{"formula": "NiSi", "sg": "#62", "case": "randomly distributed C interstitials, 3.1 per 100 lattice sites, initial site selected by a machine-learning potential", "xc": "LDA on PBEsol geometries", "remark": "the interstitials may not be on their most stable site; many defects may have changed form on relaxing", "per-interstitial energy change if relaxed from the site found by a DFT search instead [eV]": -0.14}